FeCo2Ga3 (space group P4/mmm)
functional: r2SCAN meta-GGA
density ρ: 8.80 g/cm3
energy above the convex hull of competing phases: 86 meV per atom
atomisation energy per atom: 3.90 eV atom⁻¹
total density of states (TDOS) at EF: 0.26 per eV per atom

PbV12O30 (space group P1, no. 1)
functional: r2SCAN+U
density ρ: 4.02 g/cm3
energy above the convex hull of competing phases: 13 meV per atom

ω-Zr (space group P6/mmm)
functional: r2SCAN meta-GGA
density ρ: 6.55 g/cm3
energy above the convex hull of competing phases: 0 meV per atom
atomisation energy per atom: 5.69 eV atom⁻¹
total density of states (TDOS) at EF: 0.87 per eV per atom
experiment: density = 6.59 g/cm³ (ω); Zr (P63/mmc): cohesive energy = 611 kJ/mol, or 6.33 eV per atom (298 K)

Gd6WO12 (space group R-3, no. 148)
functional: r2SCAN meta-GGA
density ρ: 8.18 g/cm3
energy above the convex hull of competing phases: -19 meV per atom
atomisation energy per atom: 7.00 eV atom⁻¹

CaY2O4 (space group Fd-3m, no. 227)
functional: r2SCAN+rVV10
density ρ: 4.27 g/cm3
energy above the convex hull of competing phases: 67 meV per atom
atomisation energy per atom: 6.86 eV atom⁻¹

Ti2FeRu4RhB2 (space group P4/mbm, no. 127)
functional: r2SCAN meta-GGA
density ρ: 9.12 g/cm3
energy above the convex hull of competing phases: 19 meV per atom
atomisation energy per atom: 6.27 eV atom⁻¹
total density of states (TDOS) at EF: 0.39 per eV per atom

tetragonal BaWO4
functional: r2SCAN+rVV10
density ρ: 6.45 g/cm3
energy above the convex hull of competing phases: -67 meV per atom
atomisation energy per atom: 6.57 eV atom⁻¹
experiment: density = 6.4 g/cm³ (tetragonal)

CaZnSnS4 (space group Fdd2)
functional: r2SCAN meta-GGA
density ρ: 3.59 g/cm3
energy above the convex hull of competing phases: 54 meV per atom
atomisation energy per atom: 3.80 eV atom⁻¹